[DFT-r2SCAN] am-InGaZnO₄, O atom (bonded to 2 In and 1 Ga; 3.68 Å from the defect) at interstitial H (charge +1; as a hydroxyl; nearest metals Zn at 2.2 Å, In at 2.6 Å, Ga at 2.7 Å, In at 2.8 Å and Ga at 2.9 Å) (remark: not checked against measurements; a learned potential made the glass; without the cell's charged background, about 0.2 eV higher per unit of positive charge; with the core hole its sign may differ): initial-state contribution to the O 1s binding energy shift from the average over O atoms in the defect-free film = -0.38 eV, O 1s BE shift (initial state only, same atom, defective minus pristine) = -0.05 eV